{"compound": "Si(100)-(2×1), with one Cl on each dimer atom, then modified (Cl replaced by F: 3.4 per nm²)", "system": "recoil ejection of SiF from the surface, kick along the outward normal to the group SiF as a whole, which has 3 Si-Si bonds to the surface and whose Si lies 1.93 Å below the highest atom, 1.18 nm² cell at 0 K", "method": "DFT (r2SCAN)", "remark": "this method missed its lab check on differences between elements' cohesive energies", "energy cost of removing a neutral SiF group with both fragment and surface held rigid [eV]": 6.31}